Computed values

Task: estimate the r2SCAN+rVV10 result for the reaction Ga-O-H* + ZrCl4 → Ga-O-ZrCl3* + HCl (next cycle's ligand exchange; following O-H* + GaMe3 → O-GaMe2* + CH4 and then O-GaMe2* + H2O → O-GaMe(OH)* + CH4 and then O-GaMe(OH)* + H2O → O-Ga(OH)2* + CH4; the grafted Ga is bonded to one O and one OH of the surface) on α-cristobalite SiO2(101) with 4.9 single silanols per nm² (1.63 nm² cell) (remark: the starting surface has a lower form).
Answer: ΔZPE‡ relative to the adsorbed pre-reaction complex -0.10 eV, zero-point correction to E$_{TS}$ − E(separated reactants) -0.08 eV, ZPE correction to the pre-reaction adsorption energy 0.02 eV and zero-point vibrational energy (ZPVE) correction to the energy of reaction, from separated reactants to separated products -0.10 eV